## Cu₂ZnSiS₂Se₂ (C2)
TASK results
calculated max. energy gap near E_F: 1.913 eV
calculated gap between the highest occupied and lowest unoccupied levels: 1.913 eV

## In₄Al₄N₂As₃P₃ (Cm)
PET-MAD-S 1.6 (machine-learned potential) results
mean atomic volume: 20.9 Å³ per atom

## ScInZnSe₃ (Cmcm)
PET-OMat-S (machine-learned potential) results
lowest q = 0 optical phonon frequency ν_opt (minus sign if imaginary): 13.71 cm⁻¹

## YIrGe (110) surface (Pnma), 5.4 Å thick layer
PBEsol results
work function φ: 3.68 eV